First-principles data

## La8CuSn2 in P-1, Sb substituting for Sn, 1 in 6
r²SCAN+SOC results
density of states within about 0.4 eV of the Fermi energy: 1.066 states/eV per atom

## TiTaCo2Al4 in P4mm, Zn substituting for Al (next to 4 Co and 4 Ti), 6.25% Zn
HSE06 results
density of states within about 0.4 eV of the Fermi energy: 0.418 states/eV per atom

## Hf3 Si1 in #139
vdW-DF-C09 results
density of states within about 0.4 eV of the Fermi energy: 0.852 states/eV per atom

## Co1 Ge1 Ti1 in #62
PBEsol results
density of states within about 0.4 eV of the Fermi energy: 0.769 states/eV per atom

## Mg2 Mn1 Pd3 in #164, neutral hydrogen interstitial, 36-atom cell
mBEEF results
remark: not the ground state
density of states within about 0.4 eV of the Fermi energy: 0.387 states/eV per atom
near-EF spin polarization: -16.50 %
cell spin magnetic moment: 27.67 μ_B
maximum spin magnetic moment on a single atom: 4.214 μ_B

## Al1 Si2 Ta5 in #140, germanium substitutional on silicon, 6.25% Ge
r2SCAN results
density of states within about 0.4 eV of the Fermi energy: 0.251 states/eV per atom

## Au4MgIn7 in Amm2, middle pair
HSE06 results
density of states within about 0.4 eV of the Fermi energy: 0.283 states/eV per atom

## C4 Hf3 V1 in #221
HSE03 results
density of states within about 0.4 eV of the Fermi energy: 0.262 states/eV per atom

## Cu1 Se4 Ta4 Te4 in #216, neutral selenium vacancy defect, 52-atom cell
TM results
density of states within about 0.4 eV of the Fermi energy: 0.646 states/eV per atom

## S7 Te1 V1 W3 in #156, neutral tellurium-on-sulfur antisite (site 2 of 7), 36-atom cell
rVV10 results
density of states within about 0.4 eV of the Fermi energy: 0.195 states/eV per atom
near-EF spin polarization: -23.47 %
cell spin magnetic moment: 2.866 μ_B
maximum spin magnetic moment on a single atom: 0.730 μ_B

## Hf2 O8 Ti1 W1 in #6
BEEF-vdW results
density of states within about 0.4 eV of the Fermi energy: 0.478 states/eV per atom
near-EF spin polarization: 26.20 %
maximum spin magnetic moment on a single atom: 0.494 μ_B

## SrY4Se5 in R-3m, Lu substituting for Y (site 2 of 2), 25% Lu
r2SCAN results
density of states within about 0.4 eV of the Fermi energy: 0.397 states/eV per atom

## Cr3 Mo1 V4 in #47, manganese substitutional on chromium (14-fold site), 1 in 12
HSE06 results
density of states within about 0.4 eV of the Fermi energy: 0.656 states/eV per atom

## Ag3 As2 O8 in #2, neutral silver vacancy defect (4-fold site), 26-atom cell
r²SCAN+SOC results
density of states within about 0.4 eV of the Fermi energy: 0.266 states/eV per atom

## ZrTaW2C4 in P21/m
PBEsol results
density of states within about 0.4 eV of the Fermi energy: 0.294 states/eV per atom
Hill-averaged shear modulus GH: 195.8 GPa
modulus of elasticity (Hill average): 489.0 GPa
Poisson's ratio (Voigt–Reuss–Hill average): 0.249
speed of sound (longitudinal, polycrystalline): 6.705 km/s
S-wave velocity of the polycrystalline material: 3.877 km/s

## Ge3 Si3 Ta2 W1 in #5, neutral tantalum vacancy defect, 27-atom cell
rev-vdW-DF2 results
density of states within about 0.4 eV of the Fermi energy: 0.304 states/eV per atom